| Crystal | Symmetry | Functional | Remark | Result | measured |
|---|---|---|---|---|---|
| triclinic Pr<sub>2</sub>Mn<sub>3</sub>Sb<sub>4</sub>S<sub>12</sub> | P-1, no. 2 | r2SCAN | 4f levels left out | computed E<sub>g</sub>^dir 1.44 eV; computed band gap in the presence of spin-orbit coupling 1.21 eV | - |
| K2LiUSe4 | P2/m | HSE06 | - | computed E<sub>g</sub>^dir 1.87 eV | - |
| trigonal Sr<sub>3</sub>Ag<sub>2</sub>Zn<sub>2</sub>P<sub>4</sub> | P-3m1, no. 164 | HSE06 | - | computed E<sub>g</sub>^dir 0.09 eV; computed band gap in the presence of spin-orbit coupling 0.07 eV; computed minimum direct band gap with spin-orbit coupling 0.09 eV | - |
| monoclinic Cu<sub>2</sub>PtO<sub>4</sub> | C2/m, no. 12 | HSE06 | - | computed E<sub>g</sub>^dir 1.43 eV | - |
| tetragonal Cs<sub>3</sub>ZnCl<sub>5</sub> | I4/mcm, no. 140 | HSE06 | - | computed E<sub>g</sub>^dir 5.88 eV; computed band gap in the presence of spin-orbit coupling 5.85 eV | - |
| C4H10N4S2 | P21/c | HSE06 | - | computed E<sub>g</sub>^dir 5.73 eV; computed band gap in the presence of spin-orbit coupling 5.71 eV | - |
| orthorhombic SnSbO<sub>2</sub>Br | Cmcm, no. 63 | HSE06 | - | computed E<sub>g</sub>^dir 2.64 eV; computed band gap in the presence of spin-orbit coupling 2.21 eV; computed minimum direct band gap with spin-orbit coupling 2.61 eV | - |
| monoclinic Bi<sub>5</sub>Nb<sub>2</sub>O<sub>12</sub> | C2/m, no. 12 | HSE06 | - | computed E<sub>g</sub>^dir 1.75 eV | - |
| Ni(SO4)2 | R3 | HSE06 | - | computed E<sub>g</sub>^dir 1.62 eV | - |
| cubic Pt(SeO<sub>3</sub>)<sub>2</sub> | Pa-3, no. 205 | HSE06 | - | computed E<sub>g</sub>^dir 2.73 eV; computed band gap in the presence of spin-orbit coupling 2.81 eV; computed minimum direct band gap with spin-orbit coupling 2.81 eV | - |
| triclinic C<sub>21</sub>H<sub>48</sub>N<sub>3</sub>NaZn | P1, no. 1 | HSE06 | - | computed E<sub>g</sub>^dir 4.02 eV; computed band gap in the presence of spin-orbit coupling 4.02 eV | - |
| C6H6AgN3O5 | P-1 | HSE06 | - | computed E<sub>g</sub>^dir 3.24 eV; computed band gap in the presence of spin-orbit coupling 3.11 eV | - |
| Te2I | Pnma | HSE06 | - | computed E<sub>g</sub>^dir 0.83 eV; computed band gap in the presence of spin-orbit coupling 0.65 eV; computed minimum direct band gap with spin-orbit coupling 0.65 eV | Te2I (phase not stated): band gap = 0.69 eV (single crystal, thermal gap from conductivity, electrical conductivity vs temperature) |
| cubic RbKMnF<sub>6</sub> | F-43m, no. 216 | HSE06 | - | computed E<sub>g</sub>^dir 5.72 eV | - |
| monoclinic Ag<sub>9</sub>Ge<sub>2</sub>O<sub>8</sub>I | C2/m, no. 12 | HSE06 | - | computed E<sub>g</sub>^dir 0.89 eV; computed band gap in the presence of spin-orbit coupling 0.48 eV; computed minimum direct band gap with spin-orbit coupling 0.84 eV | - |
| rhombohedral Ca<sub>5</sub>Mn<sub>8</sub>O<sub>13</sub> | R3m, no. 160 | HSE06 | - | computed E<sub>g</sub>^dir 3.12 eV | - |
| triclinic KPuSn<sub>2</sub>Cl<sub>8</sub> | P-1, no. 2 | r2SCAN+U | - | computed E<sub>g</sub>^dir 1.98 eV; computed band gap in the presence of spin-orbit coupling 1.77 eV | - |
| Mg2PaNpO8 | Cmmm | HSE06 | - | computed E<sub>g</sub>^dir 2.28 eV; computed band gap in the presence of spin-orbit coupling 2.01 eV; computed minimum direct band gap with spin-orbit coupling 2.03 eV | - |
| monoclinic Li<sub>2</sub>ThSnSe<sub>4</sub> | P2/m, no. 10 | HSE06 | - | computed E<sub>g</sub>^dir 1.43 eV; computed band gap in the presence of spin-orbit coupling 1.19 eV; computed minimum direct band gap with spin-orbit coupling 1.43 eV | - |
| CsHIBr | Pm | r2SCAN+rVV10 | - | computed E<sub>g</sub>^dir 4.49 eV; computed band gap in the presence of spin-orbit coupling 4.24 eV | - |
| orthorhombic RbMg<sub>2</sub>Cd<sub>2</sub>Sb<sub>3</sub> | Pmmm, no. 47 | HSE06 | - | computed E<sub>g</sub>^dir 0.80 eV; computed band gap in the presence of spin-orbit coupling 0.61 eV; computed minimum direct band gap with spin-orbit coupling 0.61 eV | - |
| rhombohedral YIrF<sub>6</sub> | R-3, no. 148 | HSE06 | - | computed E<sub>g</sub>^dir 4.56 eV; computed band gap in the presence of spin-orbit coupling 4.14 eV; computed minimum direct band gap with spin-orbit coupling 4.27 eV | - |
| monoclinic Cs<sub>3</sub>Pa<sub>2</sub>UAs<sub>6</sub> | C2/m, no. 12 | r2SCAN+rVV10 | - | computed E<sub>g</sub>^dir 0.84 eV; computed band gap in the presence of spin-orbit coupling 0.76 eV | - |
| orthorhombic PbC<sub>2</sub>O<sub>4</sub>·2H<sub>2</sub>O | Pnma, no. 62 | HSE06 | - | computed E<sub>g</sub>^dir 4.36 eV; computed band gap in the presence of spin-orbit coupling 4.25 eV; computed minimum direct band gap with spin-orbit coupling 4.31 eV | - |
| monoclinic IrF<sub>5</sub> | C2/c, no. 15 | HSE06 | - | computed E<sub>g</sub>^dir 1.81 eV | - |
| trigonal Ga<sub>4</sub>Cr<sub>2</sub>O<sub>9</sub> | P-3c1, no. 165 | HSE06 | - | computed E<sub>g</sub>^dir 5.05 eV | - |
| trigonal Ag<sub>2</sub>FeCrO<sub>4</sub> | P-3m1, no. 164 | r2SCAN+U | - | computed E<sub>g</sub>^dir 1.73 eV | - |
| tetragonal HgCdTe<sub>2</sub> | P-4m2, no. 115 | HSE06 | - | computed E<sub>g</sub>^dir 0.72 eV; computed band gap in the presence of spin-orbit coupling 0.42 eV; computed minimum direct band gap with spin-orbit coupling 0.42 eV | - |
| C5H7Cl2NO2 | P21/c | HSE06 | - | computed E<sub>g</sub>^dir 4.09 eV; computed band gap in the presence of spin-orbit coupling 4.09 eV | - |
| monoclinic MgSnF<sub>4</sub> | C2/c, no. 15 | HSE06 | - | computed E<sub>g</sub>^dir 4.58 eV; computed band gap in the presence of spin-orbit coupling 4.52 eV; computed minimum direct band gap with spin-orbit coupling 4.54 eV | - |
| rhombohedral HfZr<sub>3</sub>S<sub>8</sub> | R-3m, no. 166 | GW (G0W0 from r2SCAN) | - | computed E<sub>g</sub>^dir 1.97 eV; quasiparticle renormalization factor Z at the VBM 0.75; Z(CBM) 0.77; computed band gap in the presence of spin-orbit coupling 1.91 eV; computed minimum direct band gap with spin-orbit coupling 1.94 eV | - |
| monoclinic Na<sub>2</sub>Gd<sub>2</sub>MgSi<sub>4</sub>O<sub>12</sub>F<sub>2</sub> | P2<sub>1</sub>/c, no. 14 | HSE06 | - | computed E<sub>g</sub>^dir 6.91 eV | - |